First-principles data

[PBE+D3(BJ)] gamma-InSe, -1% uniaxial strain along [0001]: volume = 29.1 Å³/atom